DFT results

Task: estimate the r2SCAN, for the best-conducting or the mean polarisation result for LiBeB [Pnma] (remark: above a zero of ε1 at 0.86 eV that is too damped to count).
Answer: lowest plasmon resonance energy (max-conductivity or avg. polarization) 16.99 eV

Q: What does r²SCAN give for AgZnNb3O9 [Cc]?
A: The crystallographic density Dx is 5.72 g/cc, the energy above the convex hull of competing phases is 50 meV atom⁻¹ and the energy of cohesion is 5.92 eV per atom.

Q: What does G0W0 with spin-orbit coupling give for BaAlH5 [Pna21]?
A: The calculated energy gap is 4.68 eV.

Task: estimate the GGA-PBEsol result for SrPd2In2 [I4/mmm].
Answer: cell volume per atom 23.5 Å³/atom

Task: estimate the r2SCAN+rVV10 result for Sr2TeCl2 [P-3m1].
Answer: crystallographic density Dx 3.93 g/cc, energy above the convex hull of competing phases 16 meV atom⁻¹ and energy of cohesion 4.36 eV per atom

Q: What does r²SCAN give for tetragonal lead titanate [P4mm]?
A: The high-frequency dielectric constant ε∞ (r2SCAN) is 5.94.
As measured, it has an electronic permittivity of 7 (300 K).

Task: estimate the r2SCAN with independent particles and r2SCAN's gap, at long wavelengths result for BaZnAsH [P3m1].
Answer: long-wavelength birefringence in the independent-particle approximation 0.393 and n(0) (IPA) 3.10

Q: What does r2SCAN+rVV10 give for TiO2-II [Pbcn]?
A: The static relative permittivity is 60.1.
Experiment gives TiO2 (rutile, P42/mnm) a static permittivity of 100 (298 K).

Q: What does r²SCAN give for GdCo4B4 [P4_2/nmc]?
A: The crystallographic density Dx is 8.29 g/cc, the energy above the convex hull of competing phases is 22 meV atom⁻¹, the energy of cohesion is 5.69 eV per atom and the electronic density of states at the Fermi level N(EF) is 0.29 per eV per atom.

Task: estimate the r2SCAN+rVV10 result for TlSbP2Se6 [Pc].
Answer: crystallographic density Dx 5.28 g/cc, energy above the convex hull of competing phases 15 meV atom⁻¹ and energy of cohesion 3.09 eV per atom

Q: What does r2SCAN+rVV10 give for BaHg2I2 [P-3m1]?
A: The crystallographic density Dx is 5.80 g/cc, the energy above the convex hull of competing phases is 186 meV atom⁻¹ and the energy of cohesion is 2.39 eV per atom.

Q: What does r²SCAN give for Nb3N4 [I-4m2]?
A: The crystallographic density Dx is 7.29 g/cc, the energy above the convex hull of competing phases is 84 meV atom⁻¹, the energy of cohesion is 6.62 eV per atom and the electronic density of states at the Fermi level N(EF) is 0.18 per eV per atom.